First-principles data

wurtzite gallium nitride in P6₃mc, substitutional Li impurity at the Ga site adjacent to a substitutional Mg impurity at the Ga site (Li_Ga–Mg_Ga), charge -1, spin 1, about Cs symmetry, nucleus: N with 2 Ga at 1.92 Å, 1 Mg at 2.04 Å and 1 Li at 2.19 Å, with the most spin
functional: HSE06
¹⁴N principal hyperfine coupling constant (smallest in magnitude): -5.72 MHz
intermediate-magnitude principal value of the ¹⁴N hyperfine tensor: -6.58 MHz
principal ¹⁴N hyperfine coupling constant of largest magnitude: 48.2 MHz
core-polarization correction to the ¹⁴N Fermi-contact hyperfine coupling: -18.6 MHz